Computed values

Li6PAs (P-6m2), +3% biaxial strain in the (10-10) plane / GW (G₀W₀@PBE) / calculated band gap 1.3 eV
InAlO3 (C2/m) / GGA-PBE / calculated band gap 2.0 eV